Task: estimate the DFT (PBEsol) result for ScAl$_4$P$_5$ (scandium aluminum phosphide) [I$\bar{4}$, #82] (remark: doubtful).
Answer: electron effective mass 0.60 m_0

Q: What does PBEsol+D3 give for InAl$_4$SbAs$_4$ [Imm2, #44] (+1.5% biaxial strain in (001), no Poisson relaxation)?
A: The calculated energy gap is 0.80 eV.